| Crystal | Symmetry | Case | Method | Remark | Surface energy [J/m2] |
|---|---|---|---|---|---|
| GaAl2As3 | Cmc21 | (110) surface, 12.0 Å film | PBEsol+D3(BJ) | doubtful: it includes the strain energy of another functional's geometry | 0.96 |
| LaCuIn2 | Cmcm | (110) surface, 8.3 Å film | r²SCAN | - | 1.03 |
| ordered Mg0.5Cd0.25Zn0.25S | Cm, No. 8 | (010) facet, t_film = 4.0 Å | PET-OMAD-S (machine-learned potential) | - | 0.43 |
| Au-Al compound Au2Al | Cmc2_1, No. 36 | (010) facet, t_film = 13.3 Å | HISS | doubtful: it includes the strain energy of another functional's geometry | 1.24 |
| lithium calcium iodide Li2CaI4 | C2/m, No. 12 | (110) facet, t_film = 17.3 Å | r²SCAN | - | 0.19 |
| Zr-Co-Ga compound Zr2CoGa | P2_1/m, No. 11 | (100) facet, t_film = 10.2 Å | PET-OMat-S (machine-learned potential) | - | 1.18 |
| Br2Cl4Rb2Zr | C2/m, No. 12 | (010) facet, t_film = 7.2 Å | HSEsol | doubtful: it includes the strain energy of another functional's geometry | 0.07 |
| Zr-Pt-Pd-Ga compound Zr2PtPdGa2 | P-6m2, No. 187 | (11-20) facet, t_film = 11.2 Å | r2SCAN+SOC | doubtful: it includes the strain energy of another functional's geometry | 1.88 |